- tetragonal Sr2AlPO8H4 in I-4, #82: r²SCAN density 3.41 g/cm³, energy above competing phases 15 meV/atom, cohesive energy 5.07 eV/atom
- orthorhombic Sn2Ca5As6 in Pbam, #55: r2SCAN+rVV10 density 4.46 g/cm³, energy above competing phases -17 meV/atom, cohesive energy 3.85 eV/atom
- Y2ZnF8 in I-4: r²SCAN density 4.27 g/cm³, energy above competing phases 81 meV/atom, cohesive energy 5.41 eV/atom
- rhombohedral TiHf3C4 in R-3m, #166: r²SCAN density 10.99 g/cm³, energy above competing phases 34 meV/atom, cohesive energy 7.80 eV/atom, states at Fermi level 0.12 per eV per atom
- MnP-type tungsten phosphide in Pnma, #62: HSE06 density 12.45 g/cm³; vs experimental value: density 12.3 g/cm³ (MnP-type)
- orthorhombic W3Fe2O12: r2SCAN+U density 4.98 g/cm³, energy above competing phases 44 meV/atom; vs experimental value: W3Fe2O12 (tetragonal): density 7150 kg/m³
- rhombohedral Zr3PS4 in R-3m, #166: PBEsol density 4.24 g/cm³, energy above competing phases 68 meV/atom, states at Fermi level 0.21 per eV per atom
- monoclinic Tl2Hf3CN in P2_1/m, #11: r²SCAN density 13.29 g/cm³, cohesive energy 5.97 eV/atom, states at Fermi level 0.267 per eV per atom
- cubic perovskite VBaO3: r²SCAN density 6.43 g/cm³, energy above competing phases 78 meV/atom, cohesive energy 5.99 eV/atom
- tetragonal CuLaGeO in P4/nmm, #129: r²SCAN density 6.68 g/cm³, energy above competing phases 44 meV/atom, cohesive energy 5.38 eV/atom, states at Fermi level 0.28 per eV per atom
- V17S32 in P1: r²SCAN density 3.52 g/cm³, energy above competing phases 26 meV/atom, cohesive energy 4.61 eV/atom
- monoclinic Sn4Zr3HfO12 in Pc, #7: r²SCAN density 6.05 g/cm³, cohesive energy 6.30 eV/atom
- trigonal Tl2Nb4C3 in P-3m1, #164: r2SCAN+rVV10 density 10.11 g/cm³, energy above competing phases 84 meV/atom, cohesive energy 6.56 eV/atom, states at Fermi level 0.39 per eV per atom
- triclinic Bi4PbBa3O12 in P1, #1: r²SCAN density 8.27 g/cm³, energy above competing phases 24 meV/atom, cohesive energy 4.38 eV/atom
- orthorhombic Y2Si3 in Immm, #71: r2SCAN+rVV10 density 4.05 g/cm³, cohesive energy 5.22 eV/atom, states at Fermi level 0.401 per eV per atom
- FeSi22O44(PO4) in P1: PBE0 density 2.58 g/cm³, energy above competing phases 26 meV/atom